| Compound | Space group | Method | Result |
|---|---|---|---|
| Rh₄CoAl₅ | P4/mmm, #123 | r2SCAN+SOC | net moment 0.1 μB/atom |
| Cd₂WNbN₄ | P6̄m2, #187 | OFR2 | density of states within about 0.2 eV of the Fermi level 0.359 states/eV per atom |